r2SCAN run on Fe3Co4Ge2 (P-3m1, #164) finished: elongation of the Wulff polyhedron = 1, Wulff shape flatness = 1, weighted surface energy γ̄ (Wulff shape) = 2.024 J m⁻², formation energy of a 5-nanometer particle = 0.029 eV/atom, sphericity of the equilibrium crystal shape = 0.93
r2SCAN run on Hf3GeC2 (P63/mmc, #194) finished: mass per unit volume = 11.88 g/cm^3, decomposition energy (negative if stable) = -8 meV per atom, cohesive energy per atom = 7.40 eV/atom, N(EF) = 0.25 per eV per atom
r2SCAN run on Li5Cu2Ge2 (P-3m1, #164), (11-20)-oriented surface (remark: on (11−20), with the saddle 0.82 eV below the gas) finished: r2SCAN H2O(g) dissociative chemisorption barrier = 0.00 eV
r2SCAN run on FeCuAl (P4/nmm, #129) finished: elongation of the Wulff polyhedron = 1.02, Wulff shape flatness = 1, percentage of total facet area from the dominant form in the equilibrium morphology = 33 %, weighted surface energy γ̄ (Wulff shape) = 1.813 J m⁻², formation energy of a 5-nanometer particle = -0.026 eV/atom, sphericity of the equilibrium crystal shape = 0.94
r2SCAN run on U3Fe6Ge2 (Im-3m, #229) finished: B0 = 96 GPa
r²SCANh run on Zn26GeS27 (F-43m, #216) finished: mass per unit volume = 4.09 g/cm^3, decomposition energy (negative if stable) = 30 meV per atom
a learned potential, on slabs that it relaxed and DFT didn't run on Mg3MoO6 (R3, #146) finished: average surface energy of the equilibrium crystal shape from slabs relaxed with a machine-learned potential rather than DFT = 1.40 J m⁻², fractional contribution of the dominant facet family to the Wulff surface area, using MLFF-relaxed rather than DFT-relaxed slabs = 32 %, equilibrium morphology flatness from MLFF-optimised slabs without DFT re-optimisation = 1.13, elongation of the Wulff construction from slabs optimized with a machine learning interatomic potential but not with DFT = 1, Wulff shape sphericity (MLIP-relaxed slabs, no DFT relaxation) = 0.95
r²SCAN+D4 run on NbSe3 (P21/m, #11) finished: modulus of rigidity = 25 GPa, Young's modulus = 62 GPa [measured: Young's modulus 250 GPa (298 K, along chain axis, vibrating reed)]